{"formula": "ordered In0.5Ga0.5S", "case": "neutral vacant S site (VS) (next to 3 In) in a sheet, 36-atom supercell, elemental reference states", "xc": "MACE-MPA-0 (machine-learned potential)", "formation enthalpy [eV]": 1.85}
{"formula": "TaNbW5Mo", "sg": "R3m", "case": "neutral W-on-Ta antisite, 32-atom cell, from the pure elements", "xc": "PBEsol", "formation enthalpy [eV]": 0.17}
{"formula": "Mg5CdO6", "sg": "C2/m", "case": "neutral Mg vacancy (site 2 of 3), 36-atom cell, from the pure elements", "xc": "MACE-MPA-0 (machine-learned potential)", "formation enthalpy [eV]": 5.54}
{"formula": "MgO", "sg": "Fm-3m", "case": "neutral H interstitial, 32-atom cell, O-rich", "xc": "SevenNet-l3i5 (machine-learned potential)", "formation enthalpy [eV]": 3.36}
{"formula": "Mg3ZnO4", "sg": "Pm-3m", "case": "neutral O vacancy (next to 6 Mg), 32-atom cell, from the pure elements", "xc": "PBEsol", "formation enthalpy [eV]": 6.76}
{"formula": "ordered Ge0.5Si2.5N4", "sg": "I-4, No. 82", "case": "neutral vacant Si site (VSi) (site 2 of 2), 28-atom supercell, elemental reference states", "xc": "AM05", "remark": "doubtful: it includes the strain energy of another functional's geometry", "formation enthalpy [eV]": 10.36}
{"formula": "ordered Sn0.5Ge0.5O", "sg": "P4/nmm, No. 129", "case": "neutral Li interstitial (Li_i), 32-atom supercell, elemental reference states", "xc": "SevenNet-0 (machine-learned potential)", "remark": "doubtful: it includes the strain energy of another functional's geometry", "formation enthalpy [eV]": -0.39}
{"formula": "Cu3Au-type Au3Pd", "case": "neutral N interstitial (N_i), supercell size: 32 atoms, chemical potential limit: Au-rich", "xc": "RPBE", "remark": "doubtful: it includes the strain energy of another functional's geometry", "formation enthalpy [eV]": 3.73}